Calculated properties

Within PBEsol on r2SCAN+rVV10 geometries, S-doped rutile TiO2 (1 S replacing O in 8 formula units) (stress-free, space group Cm, the ideal rutile cell's axes a ≤ b) (remark: not checked against measurements) is found to have a mean Born effective charge of S along a of -2.03 e, a mean Born effective charge of S along b of -2.41 e and a mean Born effective charge of S along c of -2.75 e.